DFT results

triclinic CuNb₂S₅O (P1, #1); r²SCAN; average volume per atom 21.3 Å³/atom
La2Pd2GaAs (P-6m2); vdW-DF3-opt2 (remark: doubtful: it includes the strain energy of another functional's geometry); formation energy -1.01 eV per atom
hexagonal TaZrCN (P6₃mc, #186); WC; computed bandgap 0.00 eV
monoclinic ordered Hg₀.₅Cd₀.₅Se (Cm, #8), at p = 4 GPa; PBEsol; average volume per atom 26.7 Å³/atom
hexagonal Ba₂AuCuP₂ (P-6m2, #187); r2SCAN-L; average volume per atom 24.8 Å³/atom
orthorhombic PNO (I2₁2₁2₁, #24), (010) in-plane biaxial strain of -3%; HSE06+BSE; exciton binding energy (lowest direct state) 0.966 eV; excitation energy of the lowest-lying bright excitonic state 6.156 eV; real part of the complex refractive index at 589 nm with excitonic effects 1.894
Cu3Sn4 (C2/m), +2.25% shear strain between [100] and [010]; PET-OMat-S (machine-learned potential) (remark: without LO-TO splitting); maximum zone-center phonon frequency (no LO-TO splitting) 172 cm-1
Cu3TaSe3Te (R3m); vdW-DF-C09; average volume per atom 22.6 Å³/atom
CuAl2-type Ta2Ni (I4/mcm), -3% biaxial strain in the (001) plane; r²SCAN; out-of-plane strain normal to (001) 2.287 %
L12 MnNi₃, uniaxially strained by -1% along [110]; LDA; computed bandgap 0.00 eV [lab value: unstrained MnNi3 (ordered fcc, Pm-3m): band gap 0 eV (metallic, no gap)]
tetragonal ordered Cd₀.₇₅Mg₀.₂₅Se (I-42m, #121); PBEsol; formation energy -0.73 eV per atom
orthorhombic Al₂BiSbO₈ (Cmmm, #65); PBEsol; electron effective mass 0.19 mₑ